First-principles data

* CaAl2 (space group Fd-3m), calcium monovacancy: r2SCAN (remark: this method missed its lab check on diffusion in compounds) migration energy 0.68 eV, activation energy for diffusion (formation + migration), stoichiometric crystal at 300 °C 2.14 eV
* gas-phase reaction SnI → Sn + I: a collision-limit estimate on PBE0-D3(BJ) (remark: not checked against measurements; spin-orbit coupling is treated only roughly) maximum possible log10 k∞ at 200 °C, k∞ in s⁻¹ -14.7, maximum possible log10 k∞ at 300 °C, k∞ in s⁻¹ -9.8, maximum possible log10 k∞ at 400 °C, k∞ in s⁻¹ -6.3
* nickel monosilicide (space group Pnma), (010) surface, axes: 5.2 × 3.4 × 5.6 Å: r²SCAN+rVV10//rev-vdW-DF2 (remark: not checked against measurements) workfunction 4.93 eV; vs experimental value: NiSi (Pnma): work function 4.82 eV
* untwisted (0°) bilayer of CdBr2 atop InSe with the bottom-to-top stacking sequence AbbA CaB, stacking notation starts at the bottom, capitals mark anions, common in-plane lattice imposed on the layers: HSE06-D3(BJ) on r²SCAN+rVV10 geometries (remark: not checked against measurements; sensitive to the layer spacing, which this method didn't relax) interlayer sliding energy relative to the AbbA BcA registry -2.16 meV per unit cell
* free-standing (001) slab of polar orthorhombic (Pca21) HfO2 with 6 cation layers, polar axis c, in-plane lattice relaxed, with areas as cut, with 1 × (OH⁻ added on the positive face and H⁺ added on the negative face) per 26 Å² cell: PBEsol on r²SCAN+rVV10 geometries (remark: not checked against measurements) surface energy γ (mean of both faces, relative to the crystal and free H2O at 0 K) 1.23 J/m2, formation energy relative to monoclinic P21/c bulk and gas-phase H2O at 0 K 394.4 meV per cation, parent-crystal ΔE vs. bulk monoclinic (P21/c) 60.0 meV per cation
* amorphous In-Ga oxide (In:Ga = 1:5), O atom (bonded to 2 In and 1 Ga at 1.80 to 2.13 Å), defect-free, quenched sample 2: HSE06 on r²SCAN geometries (remark: such values missed their lab check; a learned potential made the glass) C_Q (e²qQ/h) of ¹⁷O 6.11 MHz
* Sm-substituted Pbca ZrO2 (antipolar orthorhombic), Sm/(all cations) = 18.8%, compensating O vacancy site fraction = 4.69%, stress-free, Zr26Sm6O61 SQS supercell, one configuration: r²SCAN+rVV10 (remark: not checked against measurements; the polar phase is strongly distorted; a more distorted form of the stress-free antipolar phase is lower) relative energy with respect to the ferroelectric Pca2_1 phase -1.2 meV per formula unit
* SiH2Cl adsorbed on Mo(321): rev-vdW-DF2 (remark: some starts fell apart, so it may be short-lived) net adsorbate charge (Bader partitioning of the electron density) -0.72 e, ΔΦ (after minus before adsorption) at one adsorbate per 1.11 nm² 0.28 eV, maximum harmonic vibrational wavenumber of the adsorbate 1411 cm⁻¹
* reaction Si2* → 2 Si* on Si-terminated CoSi2(111): r²SCAN+rVV10//rev-vdW-DF2 (remark: not checked against measurements) reaction energy with each species adsorbed separately -0.39 eV
* gas-phase reaction SiBr4 + N2H4 → SiBr3NHNH2 + HBr: r²SCAN-D4//ωB97X-D3(BJ) (remark: the same calculation in ωB97M-V missed its lab check on activation energies) H(TS) − H(separated reactants) at 298 K on the singlet (S = 0) surface 26.3 kJ mol⁻¹
* Mo on Hf's site in a stack of monoclinic HfO2(010) between Mo(110) electrodes with 5.6 more O per nm², in m-HfO2, 3.2 Å from the outermost atomic plane of the electrode at interface 1, coordinated by 7 O, 9.4×10¹³ cm⁻²: PBEsol (remark: one site in one model; not checked against measurements) formation energy at the electrode's Fermi level (against bcc Mo and hcp Hf) 5.54 eV
* gaseous AgCl(NH3), name: amminechlorosilver: ωB97M-V without VV10//ωB97X-D3(BJ) (remark: not checked against measurements) mean static electronic polarizability volume α′ 8.18 Å3